{"compound": "Ba4 Hg1 O6 Zn1", "space_group": "Cc", "method": "HSE06 hybrid DFT", "ρ_calc [g/cc]": 6.806, "average nearest-neighbor distance ⟨dNN⟩ [Å]": 2.250, "a [Å]": 6.053, "unit cell dimension b [Å]": 11.61, "lattice constant c [Å]": 12.68, "β angle of the conventional unit cell [°]": 94.03}
{"compound": "Al1 S4 Sr1 V1", "space_group": "P4/nbm", "method": "HSE06 hybrid DFT", "enthalpy of formation [eV/atom]": -1.58}
{"compound": "Cd2 Rb2 S1 Se2 (1 1 0) surface", "space_group": "C2/m", "system": "4.1 Å film", "method": "r2SCAN+D3(BJ)-ATM", "valence band maximum below the vacuum level [eV]": 4.45}
{"compound": "ZrTiCu", "space_group": "P4/nmm", "method": "DFT (PBEsol)", "enthalpy of formation [eV/atom]": -0.13}
{"compound": "Y3AlO6", "space_group": "R-3", "system": "neutral Li interstitial, 40-atom cell, from the pure elements", "method": "r2SCAN+D3(BJ)", "remark": "doubtful: it includes the strain energy of another functional's geometry", "ΔEf [eV]": 1.93}
{"compound": "CaYSe2", "space_group": "P4/mmm", "system": "S substituting for Se (next to 4 Ca and 2 Y), 12.5% S", "method": "DFT (PBEsol)", "DOS within ~0.4 eV of EF [states/eV per atom]": 0.313}
{"compound": "SrNi2Ga2", "space_group": "P4/nmm", "system": "(100) surface, 8.4 Å film", "method": "DFT (PBEsol)", "surface energy γ [J/m^2]": 1.12}
{"compound": "As2 Np1 (1 0 0) surface", "space_group": "P4/nmm", "system": "5.9 Å film", "method": "DFT-LDA", "work function Φ [eV]": 4.01}
{"compound": "Sc2SiSe", "space_group": "R-3m", "method": "DFT-LDA", "remark": "doubtful: it includes the strain energy of another functional's geometry", "enthalpy of formation [eV/atom]": -1.23}
{"compound": "Cu2 Fe1 Pt3", "space_group": "Cmmm", "method": "HSE06 hybrid DFT", "theoretical energy gap [eV]": 0.00}
{"compound": "Bi1 Sb1 Ti2 Zr2 (1 0 0) surface", "space_group": "I4mm", "system": "7.9 Å film", "method": "DFT (PBEsol)", "surface energy γ [J/m^2]": 1.69}
{"compound": "A15 Ti₃Ir", "space_group": "Pm3̄n", "method": "HSE12", "DOS within ~0.4 eV of EF [states/eV per atom]": 0.748}